{"compound": "MnAl6", "space_group": "Cmcm", "system": "Mn-site In, 1 in 4", "method": "HSE06", "energy of substitution [eV]": 1.99}
{"compound": "TiW4Si10", "space_group": "I4/mmm", "system": "Si-site Al (site 5 of 5), 10% Al", "method": "r2SCAN", "electronic density of states near the Fermi level (within about 0.4 eV) [states/eV per atom]": 0.259}
{"compound": "Na2MgAlF7 weberite", "method": "HSE06", "calculated widest gap in the density of states around EF [eV]": 9.080, "calculated HOMO-LUMO energy gap ΔEHL [eV]": 9.080}
{"compound": "Y4Ga2N", "space_group": "I4/mmm", "method": "r2SCAN+D3(BJ)+SOC", "remark": "doubtful: it includes the strain energy of another functional's geometry", "enthalpy of formation [eV per atom]": -0.99}
{"compound": "litharge (PbO)", "method": "r2SCAN+D3(BJ)", "remark": "doubtful", "c-axis lattice parameter [Å]": 5.032, "experimental value": "a = 3.975, c = 5.023 Å (red, tetragonal, 300 K)"}
{"compound": "ordered Rb0.5K0.5SbS2", "space_group": "C2", "system": "neutral vacant Rb site, 32-atom cell, from the pure elements", "method": "PET-OMat-S+D3(BJ) (machine-learned potential)", "energy of formation [eV]": 3.17}
{"compound": "Co3NiCu3", "space_group": "Imm2", "system": "(010) face, 8.7 Å film", "method": "r2SCAN", "E_vac − EF [eV]": 4.48}
{"compound": "LaYRh4Si4", "space_group": "P4/mmm", "system": "neutral Y vacancy, 40-atom cell", "method": "HSE12s", "electronic density of states near the Fermi level (within about 0.4 eV) [states/eV per atom]": 0.325}